Q: What does PET-OMat-S (machine-learned potential) give for Ni3CoTaZr (R3m)?
A: The VRH shear modulus G is 69.10 GPa, the Hill-averaged Young's modulus is 184.5 GPa, the maximum zone-centre vibrational frequency of the computational cell is 359.6 cm⁻¹, the ΔH_mix relative to ZrTaCo4 (F-43m) and ZrTaNi4 (F-43m) is -4.089 meV/atom, the ν_H is 0.335 and the polycrystalline longitudinal sound velocity is 5.150 km s⁻¹.

Q: What does SevenNet-l3i5 (machine-learned potential) give for lithium orthoniobate (Pmn21)?
A: The VRH shear modulus G is 27.62 GPa, the Hill-averaged Young's modulus is 71.48 GPa, the ν_H is 0.294, the polycrystalline longitudinal sound velocity is 5.491 km s⁻¹, the S-wave velocity of the polycrystalline material is 2.967 km s⁻¹ and the Debye temperature from elastic constants is 433.6 K.